Task: estimate the DFT (r2SCAN) result for an O guest atom in an interstitial hole of the asymmetric 77° (9 -5 -4 -3)/(-3 8 -5 -7) grain boundary of A3 (hcp) Ru (site ranked 85 of 116 from the most stable by a learned potential, 1.09 solute atoms per nm²) (remark: may depend on the cell's size).
Answer: smallest distance between an oxygen atom and any ruthenium atom 1.91 Å, net Bader charge of the O solute atom -0.97 e and V_Voronoi(O solute) 10.1 Å^3